bare wurtzite ZnO(10-10), recoil ejection of O from the surface, kick along the outward normal to the O atom, which has 4 O-Zn bonds to the surface and lies 0.99 Å below the highest atom, 1.34 nm² cell at 0 K, one trajectory after a recoil of 8.016 eV | r2SCAN molecular dynamics | kinetic energy of the O along the normal (at 57.2 fs) 0.83 eV | kinetic energy of the O along the normal (at 74.89 fs) 0.53 eV